Simulation summary

We ran r²SCAN on a neutral indium-on-gold antisite (InAu) in hexagonal Pd2Au3AgIn3 (No. 189) (27 atoms per supercell, pure elements as reference) (remark: doubtful) and found that its formation energy is -0.1 eV.
When the monoclinic Ti5MnIr6(0 0 1) surface (No. 10) (film thickness 13.2 Å) is calculated with GGA-PBEsol (remark: not the ground state), the mean distance to the nearest neighbour is 2.584 Å, the distance between the film's outermost nuclei is 11.21 Å and the shortest distance between two atoms is 2.503 Å.
We ran SCAN+rVV10 on neutral interstitial lithium (Li_{i}) in cubic perovskite SrTiO3 (40 atoms per supercell, pure elements as reference) (remark: doubtful: it includes the strain energy of another functional's geometry) and found that its formation energy is 0.9 eV.
When the monoclinic LaVOSe2(0 1 0) surface (No. 12) (film thickness 7.8 Å) is calculated with GGA-PBEsol, the work function is 3.8 eV.
When a neutral Mo vacancy in TaMoFe4 (F-43m) (24-atom cell) is calculated with TASK, the density of states within about 0.4 eV of the Fermi level is 0.674 states/eV per atom, the spin polarisation near the Fermi level is 18.44 %, the net spin moment of the cell is 36.7 μB and the largest spin moment on one atom is 2.576 μB.
When the (010) surface of CaZnAs (C2/m) (6.3 Å film) is calculated with HSE, the calculated band gap is 0.6 eV.
When monoclinic CuAg3Cd2Ge2S4Se4 (No. 5) is calculated with r²SCAN, the hole mass (harmonic mean over directions) is 0.268 m_e and the energy of mixing from Cu2CdGeS2Se2 and Ag2CdGeS2Se2 in the Fmm2 structure is 4.918 meV/atom.
When a nanosheet of low-temperature CrI3 (2L) is calculated with vdW-DF2, the ionization energy is 5.8 eV.
When the (100) surface of InAl4As3Sb2 (Imm2) (8.4 Å film) is calculated with HSE, the ionization energy is 5.3 eV.
When lithium incorporated on the magnesium sublattice (LiMg) in tetragonal MgRhZn (No. 107) (1-in-9 replacement) is calculated with r²SCAN, the density of states within about 0.4 eV of the Fermi level is 0.267 states/eV per atom.
We ran MACE-MPA-0 (machine-learned potential) on monoclinic Pd3Rh4PtAg4 (No. 8) and found that its volume is 16 Å³/atom.
When monoclinic TaNb2Mo3 (No. 10) is calculated with WC, the density of states within about 0.4 eV of the Fermi level is 0.725 states/eV per atom.
When titanium incorporated on the magnesium sublattice (TiMg) (site 2 of 2) in beta-MgMoO4 (1-in-4 replacement) is calculated with PBEsol+SOC, the net spin moment of the cell is 1.996 μB, the largest spin moment on one atom is 0.752 μB and the largest orbital moment on one atom, in size is 0.038 μB.
When a nanosheet of monoclinic PtSn2V2Se10 (No. 8) (1L nanosheet) is calculated with r2SCAN+rVV10 (remark: not the ground state), the mean distance to the nearest neighbour is 2.540 Å, the height between the outermost atoms is 3.382 Å, the lattice constant a is 3.571 Å and the lattice constant b is 32.52 Å.
We ran HSE on a neutral cadmium-on-tellurium antisite (CdTe) (next to 4 Cd) in tetragonal ordered Cd0.5Zn0.5Te (No. 115) (calculated in a cell of 32 atoms) (remark: doubtful: a hybrid seldom loses a moment, so this one has probably kept a false state from its start) and found that its calculated widest gap near the Fermi level is 0.884 eV, its net spin moment of the cell is 0.000 μB and its largest spin moment on one atom is 0.000 μB.
Experimentally, undoped CdGeP2 (I-42d) has a band gap of 1.8 eV. When selenium incorporated on the phosphorus sublattice (SeP) in chalcopyrite CdGeP2 (1-in-16 replacement) is calculated with r²SCAN, the calculated widest gap near the Fermi level is 0.911 eV and the calculated gap between filled and empty levels is 0.000 eV.